Simulation summary

| Compound | Space group | Method | Near-Fermi-level density of states (DOS, window half-width ≈ 0.4 eV) [states/eV per atom] |
|---|---|---|---|
| AuPd9Ta2 | P4/mmm | PBEsol | 0.305 |